Mg2Sc3Pd4, (0001) film, about 9 Å thick (on the ordered crystal's own axes), with Y for the outermost Sc / HSE06 / work function 2.62 eV
CaGeO₈P₂ in C2/c, Bi_{Ge} center, 1 of 4 replaced / r2SCAN / net spin moment of the cell 1 μB / largest spin moment on one atom 0.163 μB
GeLiLuNi in F4̄3m, Na_{Li} center, 1 of 8 replaced / SOGGA (remark: doubtful) / calculated widest gap near the Fermi level 0.606 eV
Cu₂InPd in P4/mmm, Cu_{Pd}[0] center, calculated in a cell of 32 atoms / rev-vdW-DF2 / density of states within about 0.4 eV of the Fermi level 0.366 states/eV per atom
AlCa₂Sr, (110)-oriented film, ~8 Å thick, indexed on the ordered crystal's axes, outermost Ca replaced by Sc / r2SCAN / density of states within about 0.2 eV of the Fermi level 1.271 states/eV per atom
BGaNP in Pmc2₁, Si_{B} center, 1 of 8 replaced / TM (remark: doubtful: the cell isn't fully relaxed) / substitution energy 0.38 eV
GeKLaS₄ in P2₁, V_{La}[0] center, calculated in a cell of 28 atoms / r2SCAN / net spin moment of the cell 1 μB / largest spin moment on one atom 0.110 μB
Al5AsSb4 in I-4, P substituting for Sb, 1 in 16 / MS1 (remark: doubtful: it includes the strain energy of another functional's geometry) / substitution energy -0.74 eV
Hf₂N₈TaZr₅ in P1 / HSE06 / density of states within about 0.4 eV of the Fermi level 0.211 states/eV per atom
CuCd2GaS4 in Cm, neutral Cu vacancy, 32-atom cell, from the pure elements / HSE06 (remark: doubtful: it includes the strain energy of another functional's geometry) / formation energy 1.78 eV
Na5NpO6 in C2/m, neutral Na vacancy (site 2 of 3), 36-atom cell / LDA+U / net spin moment of the cell 0.999 μB / largest spin moment on one atom 0.096 μB
BiO₆ScSr₂ in P2₁/c, Ca_{Sc} center, 1 of 4 replaced / DD-RSH-CAM (remark: doubtful: the k-mesh, or the interpolation on it, may be too coarse) / calculated widest gap near the Fermi level 3.863 eV
(100)-oriented Au₃Pd₄Sn surface in I4/mmm, 6.3 Å thick / rev-vdW-DF2 (remark: doubtful: it includes the strain energy of another functional's geometry) / surface energy 1.35 J/m²
GaAl3P2As2 in P3m1, (11-20) surface, 5.9 Å film / r2SCAN+rVV10 / surface energy 0.99 J/m²
Ge₄MnSe₅ in I4 / PBEsol / largest spin moment on one atom 4.076 μB
CuAgGeS3 in P1 / PBEsol / formation energy -0.30 eV per atom